Within r²SCAN, Si: the Si(001) surface with 1 N and 3 O added, structure 7838c1 is found to have an energy difference ΔE with respect to the starting configuration of -0.71 eV.

Within PBEsol, HfO2: the (−111) surface of monoclinic HfO2 with 1 N and 3 H added, and 2 O removed, structure 8e4af6 is found to have an energy difference ΔE with respect to the starting configuration of -1.81 eV.

SiC: 4H-SiC with 2 Cl and 1 H added, in charge state +2, structure 1b904c was studied in PBEsol, where its energy difference ΔE with respect to the starting configuration equals -0.90 eV.